Mo3Li2S4 (space group P1) was studied in r2SCAN meta-GGA, where its energy above the ground-state hull equals 0.0 meV per atom, its E_coh equals 4.62 eV atom⁻¹ and its ρ equals 4.81 g/cc.

Ga6Ru5Co (space group Immm) was studied in r2SCAN meta-GGA, where its ρ equals 10.2 g/cc.

Within r2SCAN+rVV10, Bi2Te7Cl8 (space group P-1) is found to have an elastic shear modulus of 10.8 GPa, a modulus of elasticity of 28.0 GPa, a Poisson ratio of 0.29, a ρ of 5.11 g/cc, an inverse volume compressibility of 22.4 GPa and a universal elastic anisotropy (A_U) of 0.68.

Within r2SCAN+U+rVV10, V(C4O4)F·2H2O (space group P21/c) is found to have a formation energy of -1.17 eV atom⁻¹.

Within r2SCAN meta-GGA, La2BC2 (space group I4/mmm) is found to have an absorptive part ε_2 of the interband dielectric function averaged from 800 to 2500 nm of 7.9.

Within r2SCAN meta-GGA, PtNiCo2 (space group Pmm2) is found to have a density of states at the Fermi level with spin-orbit coupling of 0.90 per eV per atom and an E_coh (SOC) of 4.78 eV atom⁻¹.

Ga2ZnNiY (space group I-4m2) was studied in r2SCAN meta-GGA (remark: metallic, and in good metals electrons carry most of the heat), where its B/G equals 2.73, its longitudinal sound velocity equals 4.71 km/s, its transverse elastic wave velocity v_t equals 2.34 km/s, its mean sound velocity v_m equals 2.62 km/s, its Debye temperature (Θ_D) equals 304 K and its minimum lattice contribution to the thermal conductivity equals 0.79 W m-1 K-1.

Ti4CrS8 (space group C2/m) was studied in r2SCAN meta-GGA, where its Ti–S nearest-neighbor distance equals 2.38 Å and its Cr–S nearest-neighbor distance equals 2.43 Å.

ordered Hf0.5Zr0.5Si (space group Amm2) was studied in r2SCAN meta-GGA, where its interband ε_2 at 0.5 eV equals 53, its interband ε_2 at 0.75 eV equals 47, its interband ε_2 at 1 eV equals 38, its interband ε_2 at 1.25 eV equals 29, its interband ε_2 at 1.5 eV equals 23 and its interband ε_2 at 2 eV equals 17.

Within r2SCAN shifted to the HSE06 gap, AgCrTiS4 (space group Cm) is found to have a refractive index n_b at 589 nm of 3.22, a refractive index at 589 nm in a direction 53° from the a axis of 3.34 and a refractive index (589 nm, 28° from c) of 4.17.

Within r2SCAN meta-GGA, Ir6Ta5Mg (space group Immm) is found to have a ⟨q_Bader⟩(Mg) of 1.62 e, a ⟨q_Bader⟩(Ta) of 1.38 e and a ⟨q_Bader⟩(Ir) of -1.42 e.

La4Rh2Pd (space group I-42d) was studied in r2SCAN meta-GGA, where its K_0 equals 59 GPa.

Within r2SCAN meta-GGA, GaZn3Ag2 (space group P-1) is found to have a Ga 4p PDOS per atom integrated over occupied states of 3.2 and a band center ε_4p − E_F of occupied Ga states of -3.85 eV.

Within r2SCAN+U, Cu2V3SbP6O24 (space group P1) is found to have a density of states at the Fermi level with spin-orbit coupling of 0.28 per eV per atom.

Mo3RbCs2F12 (space group R-3m) was studied in r2SCAN+U, where its formation energy equals -2.92 eV atom⁻¹.

Ta5Nb4Al (space group C2/m) was studied in r2SCAN meta-GGA, where its interband ε_2 at 3 eV equals 15 and its interband ε_2 at 5 eV equals 16.